Simulation summary

Formula; System; Method; Remark; Principal component of the ¹⁹⁷Au HFC tensor with the smallest absolute value [MHz]; A(¹⁹⁷Au) principal value (second largest in magnitude) [MHz]; Largest-magnitude principal value of the ¹⁹⁷Au hyperfine tensor [MHz]; Core-polarization term of ¹⁹⁷Au A_iso [MHz]
diamond cubic silicon; Sn–Au complex (Sn(Si)–Au(Si)), charge +1, spin 1, about C3v symmetry, nucleus: Au with 3 Si at 2.42 Å and 1 Sn at 2.70 Å, part of the defect and with the most spin; DFT-HSE06; "transition-metal guests' couplings missed their lab check; the ground state is unsure; the orbital term is left out, and may be large"; -24.2; -24.2; -56.3; -1.72